neutral Ru atom interacting with a neutral In atom in vacuum, in the lowest electronic state located by scalar-relativistic r²SCAN -> E_HOMO at R = 0.8 Å -5.34 eV, E_HOMO at R = 0.9 Å -5.60 eV, E_HOMO at R = 1 Å -5.38 eV, E_HOMO at R = 1.1 Å -4.88 eV, E_HOMO at R = 1.2 Å -4.50 eV, E_HOMO at R = 1.3 Å -4.28 eV
neutral C atom interacting with a neutral Pt atom in vacuum, in the lowest electronic state located by scalar-relativistic r²SCAN -> E_HOMO at R = 0.5 Å -4.53 eV, E_HOMO at R = 0.6 Å -3.68 eV, E_HOMO at R = 0.7 Å -3.72 eV, E_HOMO at R = 0.8 Å -4.39 eV, E_HOMO at R = 0.9 Å -4.71 eV, E_HOMO at R = 1 Å -5.02 eV
neutral Fe atom interacting with a neutral Cs atom in vacuum, in the lowest electronic state located by scalar-relativistic r²SCAN -> E_HOMO at R = 2.2 Å -3.18 eV, E_HOMO at R = 2.4 Å -3.16 eV, E_HOMO at R = 2.6 Å -2.85 eV
neutral Ar atom interacting with a neutral Ti atom in vacuum, in the lowest electronic state located by scalar-relativistic r²SCAN -> E_HOMO at R = 0.5 Å -5.30 eV, E_HOMO at R = 0.6 Å -5.32 eV, E_HOMO at R = 0.7 Å -5.67 eV, E_HOMO at R = 0.8 Å -4.60 eV, E_HOMO at R = 0.9 Å -4.43 eV, E_HOMO at R = 1 Å -4.19 eV
neutral Fe atom interacting with a neutral Au atom in vacuum, in the lowest electronic state located by scalar-relativistic r²SCAN -> E_HOMO at R = 1.4 Å -3.33 eV, E_HOMO at R = 1.5 Å -3.60 eV, E_HOMO at R = 1.6 Å -3.93 eV, E_HOMO at R = 1.8 Å -4.30 eV, E_HOMO at R = 2 Å -4.56 eV, E_HOMO at R = 2.2 Å -4.76 eV
an isolated pair of neutral Cu and Rh atoms, lowest electronic state found by scalar-relativistic r²SCAN -> E_HOMO at R = 0.7 Å -4.67 eV, E_HOMO at R = 0.8 Å -4.73 eV, E_HOMO at R = 0.9 Å -4.70 eV, E_HOMO at R = 1 Å -4.62 eV, E_HOMO at R = 1.1 Å -4.53 eV, E_HOMO at R = 1.2 Å -4.49 eV
neutral Ba atom interacting with a neutral Tl atom in vacuum, in the lowest electronic state located by scalar-relativistic r²SCAN -> E_HOMO at R = 0.9 Å -2.73 eV, E_HOMO at R = 1 Å -2.64 eV, E_HOMO at R = 1.1 Å -2.64 eV, E_HOMO at R = 1.2 Å -2.81 eV, E_HOMO at R = 1.3 Å -2.87 eV, E_HOMO at R = 1.4 Å -2.85 eV
an isolated pair of neutral Ge and Rb atoms, lowest electronic state found by scalar-relativistic r²SCAN -> E_HOMO at R = 0.7 Å -2.84 eV, E_HOMO at R = 0.8 Å -2.76 eV, E_HOMO at R = 0.9 Å -2.81 eV, E_HOMO at R = 1 Å -2.87 eV, E_HOMO at R = 1.1 Å -2.90 eV, E_HOMO at R = 1.2 Å -2.92 eV